Calculated properties

1. bare WC(0001), ending in W, ordered monolayer of the phosphonic acid C10H6F17O3P (R-PO(OH)2 → RPO3H* + ½ H2, R = 1H,1H,2H,2H-perfluorodecyl), 2.28 molecules/nm², 1 per cell: rev-vdW-DF2 (remark: this kind of calculation missed its lab check; such changes were mostly too negative) change in work function after coating (Δφ) -1.69 eV
2. hydroxylated m-ZrO2(-111) at a bridging OH coverage of 4.5 nm⁻², O atom (bonded to H and C, and to Zr of the surface; donating an H bond to O) of intact adsorbed CF3COOH, surface coverage 0.75 nm⁻²: HSE06 ΔSCF on r²SCAN+rVV10 geometries (remark: its lab check passed, but had no case like this; at best metastable, as a reacted form is lower; a bond of the surface opens) BE(O 1s) relative to E_vac of the surface prior to adsorption (single-line experimental calibration) 537.34 eV, O 1s BE shift from the substrate signal 2.71 eV
3. CHOH surface species on C54-TiSi2(131) with Si and Ti in the outermost layer (axis lengths a < b < c): RPBE//rev-vdW-DF2 (remark: the same calculation in rev-vdW-DF2 missed its lab check) formation energy taking CH4(g), H2O(g) and H2(g) as reference states 1.75 eV
4. cassiterite (SnO2), selenium-for-oxygen substitution (SeO), charge state 0, optimized geometry with off-center Se, 1E20 defects/cc, 300 K, BTE-RTA: r²SCAN + T-matrix and Boltzmann transport (remark: this method missed its lab check) upper cutoff frequency for 50% of the cumulative phonon thermal conductivity 2.5 THz, phonon mean-free-path threshold below which 50% of heat conduction occurs 73 nm
5. Ta-decorated Σ3(112)/[1-10] STGB in fcc-Rh, substituted for Rh, areal solute concentration 1.41 atoms/nm²: PBEsol + Landauer transport (remark: the same calculation in r2SCAN missed its lab check on pure metals' clean boundaries; the solute hardly binds there; the solute's site lies off the boundary plane; may not be converged) solute-induced increase in specific grain boundary resistance 0.063 fΩ m², areal resistance 0.448 fΩ m², mean electron reflection probability 50.7 %, Landauer conductance per unit area 1.131 ×10¹⁵ S/m²
6. NiSi2 (space group Fm-3m), one F atom captured by the Ni monovacancy, F-Si coordination number 2, one Si leaves its site to form the antisite Si_Ni: RPBE on rescaled r²SCAN geometries (remark: not checked against measurements) vacancy trapping energy of interstitial fluorine neglecting zero-point energy (positive when trapping is favorable) 0.81 eV, zero-point-corrected vacancy binding energy E_bind of interstitial F (ZPE from r2SCAN, positive when binding is favorable) 0.79 eV
7. first transition state in the aqueous oxidation of the Si-As bond of SiH2(OH)-AsH2 (a cluster model of arsenic-doped silicon) by peracetic acid with HF, 3 further explicit waters, etchant at 1 mol/L, its parts already together, multistep oxidation; at this point: Si-O forms and H transfer: B3LYP-D4/C-PCM Si-As bond distance (bond to the leaving group) 2.435 Å, magnitude of the imaginary vibrational frequency 161 cm-1, forming Si–O bond distance 2.167 Å, angle of the bond being formed to the leaving-group bond 174 °
8. amorphous GeSe, reaction Ge-Se + H2 → Ge-H + H-Se of one molecule with one Ge-Se bond, at one 2.4 Å bond picked as typical, with the attacked Ge bonded to 2 Se and 2 Ge, and the leaving Se to 2 Ge at an angle of 96° to the bond, in the product: r²SCAN+rVV10 (remark: a learned potential made the glass) QTAIM charge of the attacked Ge center 0.50 e, QTAIM charge of the leaving Se atom -0.31 e, partial charge (Bader) on the attacking H of the molecule -0.29 e, partial charge (Bader) on the transferred H 0.02 e
9. gaseous IrBr3, name: iridium tribromide: G0W0@ωB97X-D3(BJ)//ωB97X-D3(BJ) (remark: not checked against measurements) EB of occupied level 19 (numbered from the HOMO, degenerate levels grouped) 14.3 eV, EB of occupied level 20 (numbered from the HOMO, degenerate levels grouped) 14.8 eV, EB of occupied level 21 (numbered from the HOMO, degenerate levels grouped) 24.4 eV, EB of occupied level 22 (numbered from the HOMO, degenerate levels grouped) 24.9 eV
10. monoclinic HfO2 (space group P21/c), Ba on Hf's site next to interstitial F, charge 0, spin 1/2, about C1 symmetry, nucleus: Ba with 1 F at 2.40 Å and 7 O at 2.41 to 2.70 Å, part of the defect, 2.43 Å from the atom with the most spin: DFT-HSE06 (remark: a lower, rearranged state exists; the isotropic part lacks core polarization) isotropic ¹³⁷Ba hyperfine coupling a 93.9 MHz, anisotropic ¹³⁷Ba hyperfine parameter b (A∥ = a + 2b) 52.8 MHz
11. HfSiO4 (space group I4_1/amd), fluorine–nitrogen defect pair (FO–NO), most favourable atomic arrangement for each defect charge: DD-r²SCAN (remark: not checked against measurements) defect relaxation volume for q = 0 2.9 Å3, biaxial strain coefficient of the formation energy, (001) plane, tensile strain positive, charge state q = 0 -49 meV/%, lowest slope of formation energy vs. tensile strain among defect orientations, uniaxial stress along [100], charge 0 -51 meV/%, rate of change of the formation energy with uniaxial-stress tensile strain along [100], q = 0, highest value over orientations 4 meV/%
12. gaseous Hdmpd, name: 2,4-dimethyl-1,3-pentadiene: G0W0@ωB97X-D3(BJ)//ωB97X-D3(BJ) EB of occupied level 1 (numbered from the HOMO, degenerate levels grouped) 8.6 eV, EB of occupied level 2 (numbered from the HOMO, degenerate levels grouped) 10.1 eV, EB of occupied level 3 (numbered from the HOMO, degenerate levels grouped) 11.7 eV, EB of occupied level 4 (numbered from the HOMO, degenerate levels grouped) 12.5 eV, EB of occupied level 5 (numbered from the HOMO, degenerate levels grouped) 13.1 eV, EB of occupied level 6 (numbered from the HOMO, degenerate levels grouped) 13.7 eV